First-principles data

formula  symmetry  method  result
Y6BSe3S2  C2/m, no. 12  r²SCAN  Y 4d electron count per atom (filled states) 2.0; B 2p electron count per atom (filled states) 2.7; centre of gravity of the occupied B 2p states with respect to the Fermi energy -1.62 eV; Se 4p electron count per atom (filled states) 4.7; centre of gravity of the occupied Se 4p states with respect to the Fermi energy -4.67 eV; S 3p electron count per atom (filled states) 4.7
CaSb2Te4  R-3m, no. 166  r2SCAN+rVV10  Sb 5s electron count per atom (filled states) 1.9; normalized first moment of the occupied Sb 5s projected density of states about the VBM -8.93 eV; Sb 5p electron count per atom (filled states) 2.7; Te 5s electron count per atom (filled states) 1.9; normalized first moment of the occupied Te 5s projected density of states about the VBM -11.11 eV; Te 5p electron count per atom (filled states) 4.6
La2RuPt3As4  P-4m2, no. 115  r²SCAN  La 5d electron count per atom (filled states) 2.2; centre of gravity of the occupied La 5d states with respect to the Fermi energy -3.04 eV; La 4f electron count per atom (filled states) 0.2; centre of gravity of the occupied La 4f states with respect to the Fermi energy -2.03 eV; Ru 4d electron count per atom (filled states) 7.3; centre of gravity of the occupied Ru 4d states with respect to the Fermi energy -2.21 eV
Ra2LuRuO6  Fm-3m, no. 225  r²SCAN  Lu 5d electron count per atom (filled states) 1.4; normalized first moment of the occupied Lu 5d projected density of states about the VBM -3.33 eV; Lu 4f electron count per atom (filled states) 14; normalized first moment of the occupied Lu 4f projected density of states about the VBM -2.55 eV; Ru 4d electron count per atom (filled states) 5.6; normalized first moment of the occupied Ru 4d projected density of states about the VBM -4.04 eV